## BaMnSn2 (space group I4/mmm)
GGA-PBE results
electronic density of states near the Fermi level (within about 0.2 eV): 0.814 states/eV per atom
highest spin magnetic moment among all atomic sites: 3.347 μ_B

## CrCuAs (space group #189)
r2SCAN meta-GGA results
remark: not the ground state
electronic density of states near the Fermi level (within about 0.2 eV): 0.262 states/eV per atom
spin polarization near E_F: 97.95 %
highest spin magnetic moment among all atomic sites: 3.675 μ_B

## Ga5P2Bi3 (space group #44), (100) plane strained biaxially by -4.5%, remaining dimensions unchanged
WC results
remark: doubtful: the k-mesh, or the interpolation on it, may be too coarse
electronic density of states near the Fermi level (within about 0.2 eV): 0.059 states/eV per atom

## ReMoO6 (space group #38)
revTPSS results
electronic density of states near the Fermi level (within about 0.2 eV): 0.183 states/eV per atom

## MgNiZn (space group #74), at a pressure of 3 GPa
GGA-PBE results
electronic density of states near the Fermi level (within about 0.2 eV): 0.429 states/eV per atom

## PdSnSb2 (space group #160), fixed NiSnSb2 cell
GGA-PBEsol results
electronic density of states near the Fermi level (within about 0.2 eV): 0.496 states/eV per atom
mean Fermi velocity ⟨v_F⟩: 7.095 10⁵ m/s

## ScMoMnCo (space group #99)
r2SCAN meta-GGA results
electronic density of states near the Fermi level (within about 0.2 eV): 1.177 states/eV per atom
mean Fermi velocity ⟨v_F⟩: 2.001 10⁵ m/s
spin polarization near E_F: -33.00 %
highest spin magnetic moment among all atomic sites: 2.433 μ_B

## Ge2SiC (space group #115), (001) plane strained biaxially by -1%
GFN1-xTB (tight binding) results
electronic density of states near the Fermi level (within about 0.2 eV): 0.095 states/eV per atom
E_strain: 1.858 meV atom⁻¹
⟨σ_∥⟩ (tension positive): -1.643 GPa